DFT results

1. BiRhTe (P2_13), at 3 gigapascals: HSEsol computed VBM–CBM gap 0.4 eV
2. C2H6Te2 (P2_12_12_1): rVV10 computed VBM–CBM gap 1.8 eV
3. Li2BaNb2O7 (I4/mmm): WC computed VBM–CBM gap 1.5 eV
4. CdGeAl2O5 (P3m1): r²SCAN+rVV10 computed VBM–CBM gap 1.7 eV
5. Al6LaNi3Pt (Amm2): HSE computed VBM–CBM gap 0.0 eV
6. BaBr6LaNa (P3): M08-HX computed VBM–CBM gap 7.2 eV
7. MgHg2Zn3S6 (Pmm2), at 2 GPa: DD-RSH-CAM computed VBM–CBM gap 2.4 eV
8. Ti4Mo (I4/m): WC computed VBM–CBM gap 0.0 eV
9. PoSZr (Pnma), +3% uniaxial deformation along [100]: rVV10 computed VBM–CBM gap 0.0 eV
10. MoPdTe4 (Cm): HSE computed VBM–CBM gap 0.0 eV
11. AsBaO6V (P312): LC-ωPBE computed VBM–CBM gap 8.3 eV
12. IrAg2Ni (I4/mmm), on the lattice of IrCo2Ni: GGA-PBEsol computed VBM–CBM gap 0.0 eV
13. F6NiSn2 (P-3), alternating spin-up and spin-down (10-11) planes: HSE computed VBM–CBM gap 4.7 eV
14. C3HBrTe3 (P2_1/c), at 4 gigapascals: HSE06+D3 computed VBM–CBM gap 1.1 eV
15. C6H3Cl3 (C2/c), at 2 gigapascals: HSE06+D3 computed VBM–CBM gap 4.4 eV
16. HgPb3S4 (Pmm2): HSEsol computed VBM–CBM gap 0.2 eV